When Ga on Cu's site in amorphous Cu50Zr50 (mean over sites) is calculated with PBEsol on r2SCAN geometries (remark: the same calculation in r2SCAN missed its lab check; a learned potential made the glass; some hops end in hardly any well; only 1 site gave a value; sites were chosen for an easy hop of the host's atom), the excess activation energy of vacancy-mediated hopping over Cu's own (hop barrier difference less vacancy binding) is -0.24 eV.